Computed values

r2SCAN predicts that MgAg8 (space group I4/mmm) has an interband ε2 at 3 eV of 1.3 and an interband ε2 at 5 eV of 3.9.
r2SCAN predicts that Mg3PdIn3 (space group P6_3/mmc) has an interband ε2 at 0.5 eV of 119, an interband ε2 at 0.75 eV of 83, an interband ε2 at 1 eV of 59, an interband ε2 at 1.25 eV of 49, an interband ε2 at 1.5 eV of 32 and an interband ε2 at 2 eV of 24.
r2SCAN predicts that BaHfAu2Ga2 (space group P-6m2) has an interband ε2 at 3 eV of 15 and an interband ε2 at 5 eV of 6.1.
r2SCAN predicts that Au2BiP2 (space group Cmcm) has an interband ε2 at 3 eV of 9.5 and an interband ε2 at 5 eV of 9.8.
r²SCAN+rVV10 predicts that Sc3Bi2Te (space group C2/m) has an interband ε2 at 0.5 eV of 4.4, an interband ε2 at 0.75 eV of 7.1, an interband ε2 at 1 eV of 8.5, an interband ε2 at 1.25 eV of 9.5, an interband ε2 at 1.5 eV of 10 and an interband ε2 at 2 eV of 12.
r2SCAN gives Y2Pd3GaSi4 (space group P-4m2) an interband ε2 at 3 eV of 14 and an interband ε2 at 5 eV of 7.9.
r2SCAN predicts that YRh2Pt (space group R-3m) has an interband ε2 at 3 eV of 16 and an interband ε2 at 5 eV of 6.9.
r2SCAN predicts that Hf2ZrMo (space group P4/mmm) has an interband ε2 at 3 eV of 14 and an interband ε2 at 5 eV of 12.
r2SCAN gives Zr5CuIn4 (space group P4/mmm) an interband ε2 at 0.5 eV of 66, an interband ε2 at 0.75 eV of 47, an interband ε2 at 1 eV of 34, an interband ε2 at 1.25 eV of 23, an interband ε2 at 1.5 eV of 17 and an interband ε2 at 2 eV of 16.
r2SCAN gives ordered Mg0.5Zn0.5Ag (space group Imm2) an interband ε2 at 0.5 eV of 37, an interband ε2 at 0.75 eV of 61, an interband ε2 at 1 eV of 55, an interband ε2 at 1.25 eV of 30, an interband ε2 at 1.5 eV of 20 and an interband ε2 at 2 eV of 13.
r2SCAN gives ErIrGe (space group Pnma) an interband ε2 at 3 eV of 13 and an interband ε2 at 5 eV of 9.5.
r2SCAN predicts that Ni9Sn2S2 (space group I-4m2) has an interband ε2 at 0.5 eV of 56, an interband ε2 at 0.75 eV of 63, an interband ε2 at 1 eV of 51, an interband ε2 at 1.25 eV of 43, an interband ε2 at 1.5 eV of 35 and an interband ε2 at 2 eV of 17.